First-principles data

Al3NPAs [P3m1]
functional: PET-OMat-S (machine-learned potential)
Hill-averaged shear modulus GH: 37.44 GPa
Young's modulus (Voigt–Reuss–Hill average): 98.38 GPa
c11: 126.7 GPa
c12: 62.10 GPa
c13: 57.57 GPa
c33: 198.0 GPa

Co3IrSi4 [R3]
functional: PBEsol
Hill-averaged shear modulus GH: 106.6 GPa
Young's modulus (Voigt–Reuss–Hill average): 279.6 GPa
c11: 381.9 GPa
c12: 174.4 GPa
c13: 172.3 GPa
c33: 424.7 GPa